## Hf2Ta2HgSi (F222)
DFT-r2SCAN results
formation energy from the elements: -0.20 eV per atom

## NaCaGd2Y3O5Br2Cl4 (Cm)
DFT-HSE06 results
formation energy from the elements: -2.85 eV per atom

## Mn6Pd5Al7 intermetallic (P-62m)
DFT-r2SCAN results
formation energy from the elements: -0.53 eV per atom

## Hf4Mn2In5 intermetallic (P2/m)
DFT-r2SCAN results
formation energy from the elements: -0.21 eV per atom

## VCr3Ni3 intermetallic (P-6m2)
DFT-r2SCAN results
formation energy from the elements: 0.21 eV per atom

## BaAl2TeO6 (Pc)
DFT-r2SCAN results
formation energy from the elements: -2.54 eV per atom

## Ti5Mn3Co2 intermetallic (R-3m)
DFT-r2SCAN results
formation energy from the elements: -0.23 eV per atom

## Zr2Sb2O7 (C2/c)
DFT-r2SCAN results
formation energy from the elements: -2.58 eV per atom

## yttrium bismuth selenide Y2BiSe (P6_3/mmc)
DFT-r2SCAN results
formation energy from the elements: -1.48 eV per atom

## In2Sn (I4/mmm), no spin
DFT-r2SCAN results
formation energy from the elements: 0.08 eV per atom

## CoGaAl (P2/m)
DFT-r2SCAN results
formation energy from the elements: -0.32 eV per atom

## VB2O4 (Pccn)
r²SCAN+U results
formation energy from the elements: -2.38 eV per atom

## Ir2TaGa intermetallic (I4/mmm)
DFT-PBEsol results
formation energy from the elements: -0.58 eV per atom

## CuIn2WO4 (P1)
DFT-r2SCAN results
formation energy from the elements: -1.48 eV per atom

## copper cobalt oxide Cu2Co3O4 (Pc)
r²SCAN+U results
formation energy from the elements: -0.98 eV per atom

## vanadium(II) oxide (VO) (Pmmn)
DFT-HSE06 results
formation energy from the elements: -2.48 eV per atom
measured: VO (face-centred cubic, Fm-3m): formation enthalpy -431.8 kJ/mol (298 K)